At the DFT-PBEsol level, Ba2ScNbO6 (Amm2) shows a density of 6.054 g/cm^3, an average distance from each atom to its closest neighbor of 2.134 Å, a lattice parameter a of 8.220 Å, a b of 5.817 Å, a unit cell dimension c of 5.834 Å and a mean Ba-site bond distance (CN = 12) of 2.918 Å.